First-principles data

r2SCAN-D4//ωB97X-D3(BJ) predicts that the gas-phase dissociative ionization e⁻ + Ru(allyl)Cl(CO) → Ru(allyl)Cl + CO⁺ + 2 e⁻ (remark: not checked against measurements) has an E$_{th}$ (thermochemical, 0 K) of 16.18 eV.